DFT results

With r2SCAN meta-GGA, we obtain for Ac4IrCSeI (space group Pm, monoclinic) a shear modulus of 21 GPa and a Young's modulus of 55 GPa.
Calculations on the (001) surface of Rb2NaCaBiSe (space group P4/nmm) with r²SCAN+rVV10 yield a surface energy of 0.23 J/m2.
With r²SCAN+rVV10, we obtain for CuSiSe (space group P-3m1) a net moment of 0.00 μB/atom.
Calculations on the Na-Sr-Mg compound NaSrMg (space group Imma, orthorhombic) with r2SCAN meta-GGA yield a density of 2.06 g/cm³, an energy above competing phases of 66 meV/atom, a cohesive energy of 1.52 eV/atom and a states at Fermi level of 0.69 per eV per atom.
With r²SCAN+U, we obtain for the potassium cobalt platinum oxide KCoPt2O6 (space group P-31m, trigonal) an energy of formation of -1.10 eV/atom.
With derived from AMSET without the carriers' screening of phonons (r²SCAN's bands fitted to HSE06's, with spin-orbit coupling), and from the phonons' Boltzmann equation (r²SCAN), we obtain for the radium yttrium bismuth oxide Ra2YBiO6 (space group Fm-3m, cubic) (temperature: 300) a peak figure of merit with electrons at 900 K for the lattice scaled from 300 K of 0.27.
Calculations on Zn10Si9As12P4Te4 (space group I-4, tetragonal) with r²SCANh yield a calculated least direct gap of 1.96 eV, a calculated band gap with spin-orbit coupling of 1.83 eV and an energy above competing phases of 36 meV/atom.
With r2SCAN meta-GGA, we obtain for MAX-phase Ti2GaC a shear modulus of 119 GPa and a Young's modulus of 283 GPa.
Calculations on ordered W0.5Mo0.5Te2 (space group P-6m2, hexagonal) (carriers: holes) with a model fitted to full electron-phonon transport (PBEsol, on bands fitted to HSE06's, with spin-orbit coupling) yield a best power factor with holes, as a mean over directions, by a model fitted to full matrix elements of 26 μW/(cm K²).
With r2SCAN meta-GGA, we obtain for Sc2TiB4N (space group R-3m, rhombohedral) (spin-orbit: if heavy) a phonon-limited resistivity at 300 K along the best direction in r2SCAN, with any correction for spin-orbit coupling of 12.89 μΩ cm, a ratio of the highest to the lowest resistivity by direction in r2SCAN, with any correction for spin-orbit coupling of 1.48, a phonon-limited resistivity at 77 K by Ziman's formula in r2SCAN, with any correction for spin-orbit coupling of 0.32 μΩ cm, a rise of the phonon-limited resistivity with temperature at 300 K in r2SCAN, with any correction for spin-orbit coupling of 0.557 % per K, a Drude lifetime of the electrons at 300 K in r2SCAN, with any correction for spin-orbit coupling of 23.0 fs and a plasma energy in r2SCAN, with any correction for spin-orbit coupling of 3.84 eV.
Calculations on SmErO3 (space group Pnma) with r²SCAN+rVV10 yield an energy of formation of -3.86 eV/atom.
With r2SCAN meta-GGA, we obtain for the gadolinium cobalt telluride Gd6CoTe2 (space group P-62m, hexagonal) a net moment of 5.18 μB/atom.
With r2SCAN meta-GGA, we obtain for the (114) ordered Sn0.5Ge0.25Si0.25 surface (space group I-42d, tetragonal) (remark: may be polar) a surface energy of 0.97 J/m2.
Calculations on HfSeS (space group P2_1/m, monoclinic) with r²SCAN+rVV10 yield a shear modulus of 25 GPa and a Young's modulus of 61 GPa.
Calculations on the (115) surface of Pt6Si5 (space group P21/m) with r2SCAN meta-GGA yield a surface energy of 1.63 J/m2.
With r2SCAN meta-GGA, we obtain for delafossite CuGaO2 (space group R-3m, rhombohedral) (temperature: 300) a lattice thermal conductivity along c at 300 K by the Boltzmann equation in r2SCAN of 42.83 W/(m K).
With r²SCAN+rVV10, we obtain for the Li-Sn-Bi compound LiSnBi3 (space group R-3m, rhombohedral) a volume of 30.6 Å³/atom.
Calculations on MoGeAs (space group Cm) with r2SCAN meta-GGA yield a density of 7.99 g/cm³, an energy above competing phases of 40 meV/atom, a cohesive energy of 4.30 eV/atom and a states at Fermi level of 0.09 per eV per atom.
Calculations on LiGa2SbTe2 (space group I-4m2, tetragonal) with r²SCAN+rVV10 yield an electron mass in the lightest direction of 0.11 mₑ, an electron mass in the heaviest direction of 0.15 mₑ, an electrons' distance to the next band at their edge of 1.09 eV, an electrons' least distance to the next band, among the states near their edge of 1.01 eV, a distance from the electrons' edge to the other spin's of 0.00 eV and a hole mass in the lightest direction of 0.42 mₑ.
Calculations on the hafnium nickel antimonide Hf3Ni3Sb4 (space group I-43d, cubic) (temperature: 300, bands: hse06, carriers: electrons, doping: 19) with r²SCAN's bands fitted to HSE06's (with spin-orbit coupling) yield a band gap of the bands used, in HSE06 with spin-orbit coupling of 0.70 eV.
With r²SCAN+rVV10, we obtain for In4Al (space group I4/m) an energy of formation of 0.11 eV/atom.
Calculations on AgCuO2 (space group I41/a) (temperature: 300) with r²SCAN+U yield a lattice thermal conductivity along c at 300 K by the Boltzmann equation in r2SCAN+U of 4.56 W/(m K).
Calculations on LuCu2O4 (space group I41/a) with r²SCAN+U yield a density of 8.23 g/cm³ and an energy above competing phases of -34 meV/atom.
Calculations on Y5N3F4 (space group I4/mmm, tetragonal) with r²SCAN+D4 yield an energy of formation of -2.88 eV/atom.
Calculations on the (101) NbMoGeSi3 surface (space group P4mm, tetragonal) with r2SCAN meta-GGA yield a surface energy of 2.03 J/m2.
With r2SCAN meta-GGA, we obtain for the (001) surface of FeCoSi2 (space group P21) a surface energy of 2.18 J/m2.
With Boltzmann equation in r²SCAN, we obtain for Ag2HgSiTe4 (space group Pc) (temperature: 300) a mean lattice thermal conductivity at 300 K by the Boltzmann equation in r2SCAN of 0.46 W/(m K), a lattice thermal conductivity in its worst direction at 300 K by the Boltzmann equation in r2SCAN of 0.44 W/(m K), a ratio of the best direction's lattice thermal conductivity to the worst's at 300 K by the Boltzmann equation in r2SCAN of 1.07, a mean width of the phonons, as a share of their frequency, at 300 K by the Boltzmann equation in r2SCAN of 7.35 % and a share of the lattice thermal conductivity that is tunnelling between modes at 300 K by the Boltzmann equation in r2SCAN of 22.01 %.
Calculations on Nd2SnS4 (space group I-42d) with r2SCAN meta-GGA yield an energy of formation of -1.78 eV/atom.
Calculations on the lanthanum zinc titanium sulfide La3ZnTiS7 (space group P6_3, hexagonal) with r2SCAN meta-GGA yield a shear modulus of 28 GPa and a Young's modulus of 72 GPa.
Calculations on TaMoCN (space group Pmm2) with r2SCAN meta-GGA yield a shear modulus of 254 GPa and a Young's modulus of 616 GPa.
Calculations on ordered In0.75Ga0.25N (space group Cm, monoclinic) with HSE06 hybrid DFT yield a calculated least direct gap of 1.06 eV, a density of 6.79 g/cm³ and an energy above competing phases of 102 meV/atom.
Calculations on ScRhSe (space group F-43m) with Meep, on r²SCAN yield a wire-grid extinction ratio at 365 nm of 27.5 dB and a wire-grid transmittance at 365 nm of 66 %.